Simulation summary

- Co2SiGe3 [Pn-3m]: DFT-LDA bulk modulus 160 GPa
- GaAlTe2 [Pnma]: GGA-PBEsol (remark: doubtful) static permittivity 26.4
- NiSbO2 [C222_1], +3% uniaxial strain along [100], other dimensions held: PBEsol+DMFT largest lasting moment of a d shell in the paramagnet 0.925 μB, largest instantaneous moment of a d shell 1.048 μB
- W8AlGa3 [Immm]: GGA-PBEsol volume 15.3 Å³/atom